{"compound": "ScCu8Zn4", "space_group": "I4/mmm, tetragonal", "method": "r2SCAN meta-GGA", "principal component of the electric field gradient at the scandium site [×10²¹ V/m²]": 0.45, "EFG asymmetry parameter η at the Sc site": 0.00, "size of the Sc NMR quadrupolar coupling CQ [MHz]": 2.39, "frequency of the uppermost Sc NQR line [MHz]": 0.512, "principal component of the electric field gradient at the zinc site [×10²¹ V/m²]": -2.79, "EFG asymmetry parameter η at the Zn site": 0.26}
{"compound": "Zr2TiRh2In3", "space_group": "Amm2, orthorhombic", "method": "r2SCAN meta-GGA", "shear modulus G [GPa]": 57.4, "Young's modulus (Y) [GPa]": 150, "Poisson ratio": 0.30, "D_calc [g/cc]": 8.41, "bulk modulus [GPa]": 127, "universal anisotropy index A^U": 0.10}
{"compound": "Er2MgGe2", "space_group": "P4/mbm, tetragonal", "method": "r2SCAN meta-GGA", "plasma energy ħω_p [eV]": 2.75, "√⟨v_F²⟩ [×10⁵ m/s]": 5.16, "product of resistivity and mean free path [×10⁻¹⁶ Ω m²]": 34.7, "minimum unscreened plasma frequency [eV]": 2.41, "max. plasma freq. [eV]": 3.34, "product of resistivity and electron mean free path along the most favourable axis [×10⁻¹⁶ Ω m²]": 23.5}
{"compound": "Tl2La2PaS6", "space_group": "C2/m, monoclinic", "method": "r2SCAN+rVV10", "effective mass of holes in the b direction [m₀]": 23, "hole effective mass mh* at 3° from [100] [m₀]": 25}
{"compound": "CrPd5S", "space_group": "P4/mmm", "method": "r2SCAN+SOC", "anisotropy constant K [MJ/m³]": 0.82, "MCA energy [meV per magnetic atom]": 0.54}
{"compound": "La2ZnHfO6", "space_group": "R-3, rhombohedral", "method": "r2SCAN meta-GGA", "mh* (ab plane) [m₀]": 1.3, "mh* (∥ c) [m₀]": 1.3}
{"compound": "Hf6CuSb2", "space_group": "P-62m, hexagonal", "method": "r2SCAN meta-GGA", "K0 [GPa]": 130}
{"compound": "VCr3Ir4", "space_group": "I4/mmm, tetragonal", "method": "r2SCAN meta-GGA", "shear modulus G [GPa]": 136, "Young's modulus (Y) [GPa]": 344, "Poisson ratio": 0.26, "D_calc [g/cc]": 14.8, "bulk modulus [GPa]": 239, "universal anisotropy index A^U": 0.73}
{"compound": "Ni2WSe4", "space_group": "I-42m", "method": "r2SCAN+rVV10", "plasma energy ħω_p [eV]": 1.53, "√⟨v_F²⟩ [×10⁵ m/s]": 1.76, "product of resistivity and mean free path [×10⁻¹⁶ Ω m²]": 41.0, "minimum unscreened plasma frequency [eV]": 0.20, "max. plasma freq. [eV]": 1.87, "product of resistivity and electron mean free path along the most favourable axis [×10⁻¹⁶ Ω m²]": 27.5}
{"compound": "MnPd6Sb", "space_group": "P4/mmm", "method": "r2SCAN meta-GGA", "size of the Sb NMR quadrupolar coupling CQ [MHz]": 2.43, "frequency of the uppermost Sb NQR line [MHz]": 0.716}
{"compound": "RbMgAsI6", "space_group": "P312, trigonal", "method": "r2SCAN+rVV10", "energy separation between the two highest valence bands [eV]": 0.01}
{"compound": "BaZn2F6", "space_group": "P-31m", "method": "r2SCAN meta-GGA", "convex hull distance ΔE_hull [meV/atom]": 24, "atomization energy per atom [eV/atom]": 4.26, "D_calc [g/cc]": 4.56}
{"compound": "tantalum oxide dichloride", "space_group": "C2/m, monoclinic", "method": "r2SCAN+rVV10", "me*[010] [m₀]": 0.40, "electron effective mass along a direction 4° from the reciprocal axis c* [m₀]": 1.8, "electron effective mass at 4° from the a axis [m₀]": 5.8}
{"compound": "NaBiHgF6", "space_group": "P3", "method": "r2SCAN shifted to the HSE06 gap", "refractive index for 589 nm light polarised normal to the c axis": 1.76, "refractive index along the c axis at 589 nm": 1.77}
{"compound": "Sr2AgAu3Ga4", "space_group": "P-4m2", "method": "r2SCAN meta-GGA", "unscreened Drude plasma frequency ħω_p [eV]": 4.98, "lowest unscreened intraband plasma energy over electric-field directions [eV]": 3.27, "lowest plasmon energy [eV]": 11.67, "plasmonic figure of merit −ε′/ε″ at 633 nm": 0.68, "absorptance averaged over the solar spectrum in the opaque limit [%]": 30, "visible light transmission (VLT) through a 10 nm film [%]": 28}
{"compound": "Ag3CrO4F", "space_group": "P-43m", "method": "r2SCAN meta-GGA", "band gap pressure coefficient [meV/GPa]": -35.3, "calculated dE_g/d ln V [eV]": 2.71, "calculated volume deformation potential of the minimum direct band gap [eV]": 2.68, "bulk modulus [GPa]": 76.6}
{"compound": "Mn2ScO5", "space_group": "Pbam", "method": "r2SCAN+U", "DOS effective mass md* of the conduction band [m₀]": 5.2, "CB effective density of states at 300 K [per cm³]": 2.9e+20, "splitting between the lowest CB and the next like-spin CB [eV]": 0.12, "effective mass of a hole (m*h) [m₀]": 2.7, "mh* (DOS) [m₀]": 4.4, "effective density of states at the valence band edge at 300 K [per cm³]": 2.3e+20}
{"compound": "C12H20AuN3Se", "space_group": "P-1, triclinic", "method": "r2SCAN+rVV10", "2p-projected electron count per N site in the occupied bands": 3.4, "barycentre of the filled part of the N 2p band referenced to the valence band edge Ev [eV]": -4.75, "1s-projected electron count per H site in the occupied bands": 0.7, "barycentre of the filled part of the H 1s band referenced to the valence band edge Ev [eV]": -4.78, "5d-projected electron count per Au site in the occupied bands": 9.6, "barycentre of the filled part of the Au 5d band referenced to the valence band edge Ev [eV]": -2.24}
{"compound": "Ti9ZnAl2", "space_group": "P4/mmm", "method": "r2SCAN meta-GGA", "fractional change in magnetic moment per fractional change in volume": 4.98, "bulk modulus [GPa]": 108}
{"compound": "In2S3", "space_group": "P21/m", "observed": "In2S3 (I41/amd): cohesive energy = 3.45 eV per atom (heats of formation); In2S3 (β, I41/amd): density = 4.63 g/cm³ (300 K)", "method": "r2SCAN meta-GGA", "convex hull distance ΔE_hull [meV/atom]": 35, "atomization energy per atom [eV/atom]": 3.46, "D_calc [g/cc]": 4.26}
{"compound": "CaVSi4O10", "space_group": "P4/ncc, tetragonal", "method": "r2SCAN+U", "convex hull distance ΔE_hull [meV/atom]": 66, "D_calc [g/cc]": 2.89}
{"compound": "TiCuZnSn", "space_group": "Pmmm, orthorhombic", "method": "r2SCAN meta-GGA", "lightness (L*)": 75, "colour parameter a*": -1, "color parameter b*": 5, "C*": 5}
{"compound": "calcium selenate", "space_group": "Cmcm, orthorhombic", "observed": "CaSeO4 (tetragonal, I41/a): density = 3.93 g/cm³", "method": "r2SCAN meta-GGA", "shear modulus G [GPa]": 29.2, "Young's modulus (Y) [GPa]": 75.5, "Poisson ratio": 0.30, "D_calc [g/cc]": 3.64, "bulk modulus [GPa]": 61.2, "universal anisotropy index A^U": 2.7}
{"compound": "Zn2MnO4", "space_group": "P4322, tetragonal", "method": "r2SCAN+U", "convex hull distance ΔE_hull [meV/atom]": 0.0, "D_calc [g/cc]": 5.74}